Simulation summary

We ran PET-OMat-S (machine-learned potential) on magnesium cadmium zinc telluride (MgCdZnTe₃) (Imm2) and found that its formation enthalpy is -0.6 eV/atom.

When a substitutional Cu impurity at the Ir site (Cu_Ir) in Sr₂Ca₆Ir intermetallic (Fm3̄m) (1 in every 4 substituted) is calculated with r2SCAN, the lattice parameter a is 11.45 Å, the average bond length at the dopant site (6 nearest neighbors) is 2.873 Å and the volume change per atom is 0.272 %.

When a substitutional Mg impurity at the Pd site (Mg_Pd) in TaPd intermetallic (P4/nmm) (1 in every 16 substituted) is calculated with HSE06 (remark: doubtful: it includes the strain energy of another functional's geometry), the substitutional energy is 1.7 eV.

We ran HSEsol on the (100) surface of lithium copper oxide (Li₅CuO₄) (C2/m) (6.7 Å thick film) and found that its calculated lowest direct band-gap energy E_dir is 2.365 eV.

We ran PET-OMat-S (machine-learned potential) on the (100) surface of LaPt₂Zn₄ intermetallic (P4₂/mnm) (11.3 Å thick film) and found that its surface energy per unit area is 1.2 J m-2.

When the (101) surface of MoAl4 (I4/m) (12.4 Å film) is calculated with LDA (remark: doubtful: it includes the strain energy of another functional's geometry), the surface energy per unit area is 1.8 J m-2.

When YLu₅Ru₄Ni₂ intermetallic (I4/mmm) is calculated with PET-OMat-S (machine-learned potential), the Voigt–Reuss–Hill shear modulus is 49.30 GPa, the Hill-averaged Young's modulus is 128.8 GPa, the Γ-point frequency of the computational cell's topmost phonon branch is 192.5 cm^-1, the ΔH_mix relative to Y₃Ru₂Ni (P4/mmm) and Lu₃Ru₂Ni (P4/mmm) is 4.001 meV atom⁻¹, the ν (Hill average) is 0.306 and the v_L (polycrystal) is 3.985 km/s.

When Y₄N₂STe₂ (C2/m) is calculated with HSE06, the lattice parameter a is 13.85 Å, the cell length b is 4.009 Å, the unit cell dimension c is 10.39 Å, the volumetric mass density is 5.138 g/cm3, the avg. NN distance r_NN is 2.431 Å and the angle β between the conventional lattice vectors a and c is 131.3 degrees.

We ran vdW-DF-C09 on the (110) surface of IrIn3 (Pnma) (11.1 Å film) and found that its vacuum work function is 4.2 eV.

We ran r2SCAN on niobium nitride (Nb₄N₅) (I4/m) and found that its formation enthalpy is -1.2 eV/atom.

We ran HSE06 on the (110) surface of Pd5Au4Bi (P4/mmm) (7.1 Å film) and found that its mean density of states in a window of roughly ±0.2 eV centred on E_F is 0.345 states/eV per atom.

We ran r2SCAN on a substitutional Ru impurity at the Mo site (Ru_Mo) in CuMoO₄-III (1 in every 4 substituted) (remark: not the ground state; doubtful) and found that its net spin magnetization integrated over the cell is 2 Bohr magnetons and its maximum spin magnetic moment on a single atom is 0.870 Bohr magnetons.